Simulation summary

Al6As5Sb [P-4m2] / LDA / computed widest gap near the Fermi level 1.154 eV / computed gap between filled and empty levels 1.154 eV